DFT results

LiPtBi (F-43m)
functional: r2SCAN meta-GGA
ρ_calc: 10.75 g/cm3
energy above the lowest-energy combination of other phases: 32 meV atom⁻¹
cohesive energy (E_coh): 3.64 eV atom⁻¹
density of states at the Fermi level: 0.46 per eV per atom

scheelite-type SrWO4
functional: r2SCAN meta-GGA
volume: 15 Å3/atom